Simulation summary

r2SCAN run on LuHfTaO6 (P-1) finished: theoretical density = 9.82 g/cm³, decomposition energy (negative if stable) = 15 meV/atom, cohesive energy (E_coh) = 7.57 eV atom⁻¹
r2SCAN+U+rVV10 run on K2NiBrCl4 (P4/mmm) finished: formation energy = -1.36 eV atom⁻¹
HSE06 run on lithium beryllium phosphate (I-4) finished: calculated E_g = 8.63 eV
HSE06 run on Cs2SnS2 (C2/m) finished: calculated E_g = 2.50 eV
r2SCAN run on Sr2TeOF6 (Cc) finished: formation energy = -3.21 eV atom⁻¹
r2SCAN run on GdScGe (Pnma) finished: theoretical density = 6.48 g/cm³, decomposition energy (negative if stable) = -69 meV/atom, cohesive energy (E_coh) = 4.84 eV atom⁻¹, electronic density of states at the Fermi level N(E_F) = 0.34 per eV per atom
HSE06 run on Na4Be3Si3As2 (Pmm2) finished: calculated E_g = 0.34 eV
r2SCAN+rVV10 run on MnF2·2H2O (Imm2) finished: calculated E_g = 2.92 eV